Calculated properties

## Y3Ni6Cu2 [Im-3m]
r²SCAN results
elastic shear modulus: 55 GPa
Young's modulus E: 143 GPa

## Au2(SeO3)2(SeO4) [Cmc21], Mo on Se's site
the study of a defect (r2SCAN+rVV10, along one configuration coordinate) results
full width at half-maximum (FWHM) of the defect-related PL band at room temperature: 0.67 eV
HR factor of the defect: 16.7

## ZrTi5C3 [C2/m], dilute In impurity
r²SCAN results
E_sol(In): 2.39 eV
In solution enthalpy at saturation: 3.58 eV
In solute misfit volume ΔV: 4.4 Å³

## Zn3TeSe2 [Cc], Cu on Zn's site
the study of a defect (r2SCAN+rVV10, against HSE06's band edges, with one trapped carrier's self-interaction removed) results
mid-gap defect formation energy in the most favourable chemical-potential limit: 0.18 eV
defect formation energy E_f (most stable site, E_F at mid-gap, growth conditions favoring the defect): 0.18 eV

## HfTi4N4 [I4/m], interstitial Be
r²SCAN results
Be binding energy (one added atom): -1.66 eV
ΔV on adding one Be atom: 5.8 Å³
change in the cell's net magnetic moment due to a single beryllium interstitial: 0.00 μ_B

## La3Os2O10 [C2/m]
r²SCAN results
enthalpy of formation: -2.54 eV per atom

## Pt5ZnSi (113) surface [P4/mmm]
r²SCAN results
surface energy γ: 1.74 J/m²

## Co2MnGe (112) surface [P4/mmm]
r²SCAN results
surface energy γ: 2.03 J/m²